Formula, Case, Functional, Remark, Result
gas-phase reaction CrO2Et2 → CrO2Et + Et, -, ωB97M-V//PBE0-D3(BJ), "unsure, as CCSD(T) disagrees", bond-breaking enthalpy at 298 K 172.9 kJ/mol; Gibbs energy change on reaction at 298 K and 1 bar 116 kJ/mol; Gibbs energy change on reaction at 500 K and 1 bar 76 kJ/mol; Gibbs energy change on reaction at 700 K and 1 bar 36 kJ/mol
gas-phase reaction Ir(MeCp)(C4H6) → Ir(C4H6) + MeCp, C4H6: butadiene, r2SCAN-D4//PBE0-D3(BJ), not checked against measurements, bond-breaking enthalpy at 298 K 490.4 kJ/mol
gas-phase reaction HfMeCl3 → HfMeCl2 + Cl, -, ωB97M-V//PBE0-D3(BJ), not checked against measurements, bond-breaking enthalpy at 298 K 523.1 kJ/mol; Gibbs energy change on reaction at 298 K and 1 bar 477 kJ/mol; Gibbs energy change on reaction at 500 K and 1 bar 447 kJ/mol; Gibbs energy change on reaction at 700 K and 1 bar 416 kJ/mol
gas-phase reaction Zr(NMe2)4(OH2) → Zr(NMe2)4 + H2O, -, CCSD(T)//PBE0-D3(BJ), not checked against measurements, bond-breaking enthalpy at 298 K 30.3 kJ/mol
gas-phase reaction RhCp(CO)(PMe3) → RhCp(PMe3) + CO, -, ωB97M-V//PBE0-D3(BJ), "not checked against measurements; unsure, as CCSD(T) disagrees; a ground state's spin is unsure", bond-breaking enthalpy at 298 K 231.3 kJ/mol; Gibbs energy change on reaction at 298 K and 1 bar 180 kJ/mol; Gibbs energy change on reaction at 500 K and 1 bar 145 kJ/mol; Gibbs energy change on reaction at 700 K and 1 bar 110 kJ/mol
gas-phase reaction InMe2Et → InMe2 + Et, -, CCSD(T)//PBE0-D3(BJ), not checked against measurements, bond-breaking enthalpy at 298 K 245.8 kJ/mol
gas-phase reaction Zr(SiH3)Cl3 → ZrCl3 + SiH3, -, ωB97M(2)//PBE0-D3(BJ), not checked against measurements, bond-breaking enthalpy at 298 K 227.1 kJ/mol
gas-phase reaction AlMe3(NH3) → AlMe3 + NH3, -, ωB97M-V//PBE0-D3(BJ), this method missed its lab check, bond-breaking enthalpy at 298 K 95.9 kJ/mol; Gibbs energy change on reaction at 298 K and 1 bar 52 kJ/mol; Gibbs energy change on reaction at 500 K and 1 bar 23 kJ/mol; Gibbs energy change on reaction at 700 K and 1 bar -4 kJ/mol
gas-phase reaction Sn(NH2)3(NMe2) → Sn(NH2)2(NMe2) + NH2, -, ωB97M-V//PBE0-D3(BJ), not checked against measurements, bond-breaking enthalpy at 298 K 302.1 kJ/mol; Gibbs energy change on reaction at 298 K and 1 bar 252 kJ/mol; Gibbs energy change on reaction at 500 K and 1 bar 218 kJ/mol; Gibbs energy change on reaction at 700 K and 1 bar 184 kJ/mol
gas-phase reaction RhCp(C4H6) → RhCp + butadiene, C4H6: butadiene, CCSD(T)//PBE0-D3(BJ), not checked against measurements, bond-breaking enthalpy at 298 K 351.7 kJ/mol
the gas-phase reaction TeHCl → TeH + Cl, -, r2SCAN-D4//PBE0-D3(BJ), spin-orbit coupling is treated only roughly, bond-breaking enthalpy at 298 K 246.2 kJ/mol
gas-phase reaction Cu(acac)(N2) → Cu(acac) + N2, acac: acetylacetonato, CCSD(T)//PBE0-D3(BJ), -, bond-breaking enthalpy at 298 K 73.8 kJ/mol
the gas-phase reaction Cr(CO)5(py) → Cr(CO)5 + pyridine, py: pyridine, r2SCAN-D4//PBE0-D3(BJ), this method missed its lab check, bond-breaking enthalpy at 298 K 144.2 kJ/mol
gas-phase reaction LaCl2I → LaCl2 + I, -, PBE0-D3(BJ), not checked against measurements, bond-breaking enthalpy at 298 K 373.6 kJ/mol; ΔS of reaction at T = 298 K and p = 1 bar 118 J/(mol K)
gas-phase reaction SiCl3(NEt2) → SiCl3 + NEt2, -, PBE0-D3(BJ), not checked against measurements, bond-breaking enthalpy at 298 K 383.0 kJ/mol; ΔS of reaction at T = 298 K and p = 1 bar 191 J/(mol K)
gas-phase reaction RuCpEt(CO)2 → RuCp(CO)2 + Et, -, CCSD(T)//PBE0-D3(BJ), not checked against measurements, bond-breaking enthalpy at 298 K 232.9 kJ/mol
the gas-phase reaction TeHMe → TeH + Me, -, ωB97M-V//PBE0-D3(BJ), spin-orbit coupling is treated only roughly, bond-breaking enthalpy at 298 K 216.7 kJ/mol; Gibbs energy change on reaction at 298 K and 1 bar 178 kJ/mol; Gibbs energy change on reaction at 500 K and 1 bar 152 kJ/mol; Gibbs energy change on reaction at 700 K and 1 bar 125 kJ/mol
the gas-phase reaction SrMe2 → SrMe + Me, -, r2SCAN-D4//PBE0-D3(BJ), not checked against measurements, bond-breaking enthalpy at 298 K 175.8 kJ/mol
the gas-phase reaction Zr(OMe)3(OiPr) → Zr(OMe)3 + OiPr, -, ωB97M(2)//PBE0-D3(BJ), not checked against measurements, bond-breaking enthalpy at 298 K 477.7 kJ/mol
gas-phase reaction AlMe2Cl(C2H4) → AlMe2Cl + C2H4, -, ωB97M-V//PBE0-D3(BJ), this method missed its lab check; a ligand is only loosely held, bond-breaking enthalpy at 298 K 38.2 kJ/mol; Gibbs energy change on reaction at 298 K and 1 bar -6 kJ/mol; Gibbs energy change on reaction at 500 K and 1 bar -36 kJ/mol; Gibbs energy change on reaction at 700 K and 1 bar -64 kJ/mol
gas-phase reaction GaCl3(thf) → GaCl3 + THF, thf: tetrahydrofuran, r2SCAN-D4//PBE0-D3(BJ), this method missed its lab check, bond-breaking enthalpy at 298 K 116.0 kJ/mol
gas-phase reaction CdCl → Cd + Cl, -, ωB97M-V//PBE0-D3(BJ), "unsure, as CCSD(T) disagrees", bond-breaking enthalpy at 298 K 199.2 kJ/mol; Gibbs energy change on reaction at 298 K and 1 bar 176 kJ/mol; Gibbs energy change on reaction at 500 K and 1 bar 159 kJ/mol; Gibbs energy change on reaction at 700 K and 1 bar 142 kJ/mol
the gas-phase reaction Fe(CO)4(OH2) → Fe(CO)4 + H2O, -, r2SCAN-D4//PBE0-D3(BJ), this method missed its lab check; a ground state's spin is unsure, bond-breaking enthalpy at 298 K 51.3 kJ/mol
gas-phase reaction PMe2(OEt) → PMe2 + OEt, -, ωB97M-V//PBE0-D3(BJ), not checked against measurements, bond-breaking enthalpy at 298 K 353.3 kJ/mol; Gibbs energy change on reaction at 298 K and 1 bar 297 kJ/mol; Gibbs energy change on reaction at 500 K and 1 bar 257 kJ/mol; Gibbs energy change on reaction at 700 K and 1 bar 218 kJ/mol